First-principles data

| compound | system | theory | remark | result |
|---|---|---|---|---|
| gas-phase reaction Al(MeCp)Cl2 → AlCl2 + MeCp | - | optB88-vdW//PBE0-D3(BJ) | not checked against measurements | reaction enthalpy at 298 K 294.5 kJ mol⁻¹ |
| oxidative addition step from Ru(dmbd)(CO)₂ and HI to RuH(dmbd)I(CO)₂ (gas phase) | dmbd: 2,3-dimethylbutadiene | r2SCAN-D4//ωB97X-D3(BJ) | the same calculation in ωB97M-V missed its lab check on transition metals' reaction enthalpies; a species has a lower, rearranged form; the path may end in a higher isomer of the product | enthalpy of reaction at 298 K -143.4 kJ mol⁻¹ |
| gas-phase reaction WCl6 + NH3 → WCl5(NH2) + HCl | - | ωB97M-V//PBE0-D3(BJ) | not checked against measurements | reaction enthalpy at 298 K -5.6 kJ mol⁻¹; Gibbs free energy change of the reaction at 298 K and 1 bar -10 kJ mol⁻¹; Gibbs free energy change of the reaction at 500 K and 1 bar -13 kJ mol⁻¹; Gibbs free energy change of the reaction at 700 K and 1 bar -17 kJ mol⁻¹ |
| gas-phase protolysis Ni(CH2CHCH2)Cp + CH3OH → Ni(CH2CHCH2)(CH3O) + CpH | - | PW6B95-D3(BJ)//ωB97X-D3(BJ) | the same calculation in ωB97M-V missed its lab check on transition metals' reaction enthalpies | enthalpy of reaction at 298 K 137.4 kJ mol⁻¹ |
| gas-phase reaction TeH(OSiMe3) → Te + SiMe3(OH) | - | CCSD(T)//PBE0-D3(BJ) | not checked against measurements; spin-orbit coupling is treated only roughly | reaction enthalpy at 298 K 41.3 kJ mol⁻¹ |
| H + MoCl₄ → HCl + MoCl₃ (abstraction, gas phase) | - | CCSD(T)//ωB97X-D3(BJ) | the same calculation in ωB97M-V missed its lab check on transition metals' reaction enthalpies | enthalpy of reaction at 298 K -107.9 kJ mol⁻¹ |
| the gas-phase reaction (CH3)3CNH2 → CH3C(CH2)CH3 + NH3 | - | rev-vdW-DF2//PBE0-D3(BJ) | not checked against measurements | reaction enthalpy at 298 K 56.5 kJ mol⁻¹ |
| gas-phase reaction SeH(vinyl) → SeH2 + C2H2 | - | CCSD(T)//PBE0-D3(BJ) | not checked against measurements | reaction enthalpy at 298 K 128.5 kJ mol⁻¹ |
| gas-phase reaction Nb(CH3)3Cl2 → Nb(CH3)3Cl + Cl | - | r2SCAN-D4//PBE0-D3(BJ) | not checked against measurements | reaction enthalpy at 298 K 388.3 kJ mol⁻¹ |
| the gas-phase reaction AlH2(CH3CH(CH3)O) → AlH2(CH3) + CH3CHO | - | optB88-vdW//PBE0-D3(BJ) | not checked against measurements | reaction enthalpy at 298 K 169.5 kJ mol⁻¹ |
| vapor-phase ligand metathesis of TaF₅ with Al(CH₃)₃ giving Ta(CH₃)F₄ and Al(CH₃)₂F | - | CCSD(T)//ωB97X-D3(BJ) | not checked against measurements | enthalpy of reaction at 298 K -39.8 kJ mol⁻¹ |
| gas-phase reaction CH2CHCHCCCH2 → CH2CHCCCCH2 + H | - | CCSD(T)//PBE0-D3(BJ) | - | reaction enthalpy at 298 K 374.3 kJ mol⁻¹ |
| gas-phase reaction TeHF → Te + HF | - | PBE0-D3(BJ) | not checked against measurements; spin-orbit coupling is treated only roughly | reaction enthalpy at 298 K 45.0 kJ mol⁻¹; reaction entropy at 298 K and 1 bar 95 J/(mol K) |
| RuOF₄ + N₂H₄ → RuO(NH₂NH)F₃ + HF (gas-phase protonolysis) | - | PBE0-D3(BJ)//ωB97X-D3(BJ) | the same calculation in ωB97M-V missed its lab check on transition metals' reaction enthalpies | enthalpy of reaction at 298 K -143.7 kJ mol⁻¹ |
| gas-phase ligand exchange Cu(acac)2 + BH3 → CuH(acac) + BH2OC(CH3)(CHC(CH3)(O)) | acac: acetylacetonate | PBE0-D3(BJ)//ωB97X-D3(BJ) | not checked against measurements | enthalpy of reaction at 298 K -34.3 kJ mol⁻¹ |
| gas-phase silylation Ru(dmpd)2 + SiH4 → Ru(SiH3)(dmpd) + Hdmpd | Hdmpd: 2,4-dimethyl-1,3-pentadiene, dmpd: 2,4-dimethylpentadienyl | r2SCAN-D4//ωB97X-D3(BJ) | not checked against measurements | enthalpy of reaction at 298 K 190.3 kJ mol⁻¹ |
| gas-phase reaction CH3C(CH2)NH2 → CH3C(CH2)NH + H | - | PBE0-D3(BJ) | - | reaction enthalpy at 298 K 362.7 kJ mol⁻¹; reaction entropy at 298 K and 1 bar 115 J/(mol K) |
| gas-phase reaction Si(CH3)3(OCH3) + Si(NH2)4 → Si(CH3)3(NHSi(NH2)3) + CH3OH | second reactant: a molecular model of an amino group; surface modeled: silicon nitride | CCSD(T)//ωB97X-D3(BJ) | not checked against measurements | enthalpy of reaction at 298 K 35.8 kJ mol⁻¹ |
| gas-phase reaction InH2(iPr) → InH3 + propene | - | r2SCAN-D4//PBE0-D3(BJ) | not checked against measurements | reaction enthalpy at 298 K 81.8 kJ mol⁻¹ |
| gas-phase reaction SnH3(NEt2) → SnH2 + HNEt2 | - | CCSD(T)//PBE0-D3(BJ) | not checked against measurements | reaction enthalpy at 298 K 61.4 kJ mol⁻¹ |
| the gas-phase reaction SeH2 → Se + H2 | - | r2SCAN-D4//PBE0-D3(BJ) | not checked against measurements | reaction enthalpy at 298 K 213.1 kJ mol⁻¹ |
| gas-phase reaction PdCp(allyl) + HF → PdCpF + propene | - | ωB97M-V//PBE0-D3(BJ) | not checked against measurements; unsure, as CCSD(T) disagrees; a ground state's spin is unsure | reaction enthalpy at 298 K 126.5 kJ mol⁻¹; Gibbs free energy change of the reaction at 298 K and 1 bar 104 kJ mol⁻¹; Gibbs free energy change of the reaction at 500 K and 1 bar 90 kJ mol⁻¹; Gibbs free energy change of the reaction at 700 K and 1 bar 76 kJ mol⁻¹ |
| the gas-phase protolysis Rh(cod)Cp + N2H4 → Rh(NH2NH)(cod) + CpH | cod: 1,5-cyclooctadiene | r2SCAN-D4//ωB97X-D3(BJ) | the same calculation in ωB97M-V missed its lab check on transition metals' reaction enthalpies | enthalpy of reaction at 298 K 115.7 kJ mol⁻¹ |
| gas-phase reaction Al(N(CH3)2)2Br → Al(N(CH3)2)Br + N(CH3)2 | - | RPBE//PBE0-D3(BJ) | not checked against measurements | reaction enthalpy at 298 K 305.1 kJ mol⁻¹ |